Silver substituting for hafnium in ordered Hf0.5Zr0.5O2 [#7] (total spin moment of 1 μB in the -2 charge state and 0 μB in the -3 charge state) was studied in DD-r2SCAN (remark: such barriers missed their lab check, and real ones can be far lower), where its classical activation energy for electron capture at charge -2, from the CC diagram equals 1.00 eV and its Marcus barrier for electron capture in charge state -2 equals 0.98 eV.